Computed values

[MACE-MPA-0 (machine-learned potential)] Sn3Si5 (Pm), Bi-on-Sn substitution (site 1 of 3), 1 out of 12: substitution energy = 0.59 eV
[DFT (r2SCAN)] MoPd6Al (P4/mmm), Sn-on-Al substitution, 1 out of 4 (remark: doubtful: it includes the strain energy of another functional's geometry): substitution energy = 0.85 eV